We ran phonons alone in r²SCAN, at 300 K on Mo2B (I4/m) and found that its electronic mean free path ℓ at T = 300 K calculated with r²SCAN is 3.2 nm. When ScMgAg2 (Fm-3m) is calculated with phonons alone in r²SCAN, at 300 K, the electronic mean free path ℓ at T = 300 K calculated with r²SCAN is 8.0 nm. We ran phonons alone in r²SCAN, at 300 K on MgZr2N3 (P-3m1) and found that its electronic mean free path ℓ at T = 300 K calculated with r²SCAN is 2.9 nm. When TiNbBi2 (P4mm) is calculated with phonons alone in r²SCAN, at 300 K, the electronic mean free path ℓ at T = 300 K calculated with r²SCAN is 16.3 nm. When hexagonal HfB2 is calculated with phonons alone in r²SCAN, at 300 K, the electronic mean free path ℓ at T = 300 K calculated with r²SCAN is 45.6 nm. We ran phonons alone in r²SCAN, at 300 K on Sc3ReC4 (Immm) and found that its electronic mean free path ℓ at T = 300 K calculated with r²SCAN is 11.8 nm. We ran phonons alone in r²SCAN, at 300 K on LuCuAl4 (I4/mmm) and found that its electronic mean free path ℓ at T = 300 K calculated with r²SCAN is 18.1 nm. When HfNb4C4N (I4/mmm) is calculated with phonons alone in r²SCAN, at 300 K, the electronic mean free path ℓ at T = 300 K calculated with r²SCAN is 2.3 nm. When Lu4Cu3ZnSn4 (P3m1) is calculated with phonons alone in r²SCAN, at 300 K, the electronic mean free path ℓ at T = 300 K calculated with r²SCAN is 10.8 nm. When Sc2Cu3Al5 (Cmc2_1) is calculated with phonons alone in r²SCAN, at 300 K, the electronic mean free path ℓ at T = 300 K calculated with r²SCAN is 7.8 nm. We ran phonons alone in r²SCAN, at 300 K on rock-salt ScBi (Fm-3m) and found that its electronic mean free path ℓ at T = 300 K calculated with r²SCAN is 28.9 nm. When Zr3B4S (R-3m) is calculated with phonons alone in r²SCAN, at 300 K, the electronic mean free path ℓ at T = 300 K calculated with r²SCAN is 14.7 nm. We ran phonons alone in r²SCAN, at 300 K on Li2BC5 (Cmcm) and found that its electronic mean free path ℓ at T = 300 K calculated with r²SCAN is 30.2 nm. When In3GeTe4 (R-3m) is calculated with phonons alone in r²SCAN, at 300 K, the electronic mean free path ℓ at T = 300 K calculated with r²SCAN is 2.4 nm. We ran phonons alone in r²SCAN, at 300 K on Re4Pt3 (P-3m1) and found that its electronic mean free path ℓ at T = 300 K calculated with r²SCAN is 3.2 nm. When Ni3GeTe2 (P6_3/mmc) is calculated with phonons alone in r²SCAN, at 300 K, the electronic mean free path ℓ at T = 300 K calculated with r²SCAN is 5.4 nm. When SrCuZn2 (Cmcm) is calculated with phonons alone in r²SCAN, at 300 K, the electronic mean free path ℓ at T = 300 K calculated with r²SCAN is 8.3 nm. When ScTi5N6 (C2/m) is calculated with phonons alone in r²SCAN, at 300 K, the electronic mean free path ℓ at T = 300 K calculated with r²SCAN is 4.0 nm. When TiNb4MoSn2 (P-4m2) is calculated with phonons alone in r²SCAN, at 300 K, the electronic mean free path ℓ at T = 300 K calculated with r²SCAN is 0.8 nm. When ScHfInN (P-6m2) is calculated with phonons alone in r²SCAN, at 300 K, the electronic mean free path ℓ at T = 300 K calculated with r²SCAN is 16.5 nm. We ran phonons alone in r²SCAN, at 300 K on Ti3NbC4 (I4/mmm) and found that its electronic mean free path ℓ at T = 300 K calculated with r²SCAN is 8.4 nm. When Zn4GaAl7 (P3m1) is calculated with phonons alone in r²SCAN, at 300 K, the electronic mean free path ℓ at T = 300 K calculated with r²SCAN is 14.0 nm. When HfBeGe (P6_3/mmc) is calculated with phonons alone in r²SCAN, at 300 K, the electronic mean free path ℓ at T = 300 K calculated with r²SCAN is 32.5 nm. We ran phonons alone in r²SCAN, at 300 K on ZrN (P63/mmc) and found that its electronic mean free path ℓ at T = 300 K calculated with r²SCAN is 17.5 nm.